Computed values

La3Cu2CoO9 (P-3m1) by r2SCAN+U → density 7.29 g/cm³
SrZnGa2Ge (Imm2) by r2SCAN → density 5.87 g/cm³
La4NiTe3 (Cmmm) by r2SCAN+rVV10 → density 6.46 g/cm³
Gd3FeGaS7 (P6_3) by r2SCAN → density 5.43 g/cm³
BaSb2Xe5F22 (Fmmm) by r2SCAN (remark: elastically unstable) → density 4.17 g/cm³
CaTi2O5 (Cmcm) by r2SCAN (remark: elastically unstable) → density 3.02 g/cm³
BiScGeO5 (C2/c) by r2SCAN → density 6.36 g/cm³
NaCu2NbS4 (Ama2) by r2SCAN → density 3.22 g/cm³
BaInTe2 (P2_1/c) by r2SCAN+rVV10 → density 5.22 g/cm³
CsCuUS3 (Cmcm) by r2SCAN+rVV10 → density 5.63 g/cm³
AgBiVO5 (C2/c) by r2SCAN → density 6.18 g/cm³
VSi2O6 (C2/c) by r2SCAN+U → density 3.30 g/cm³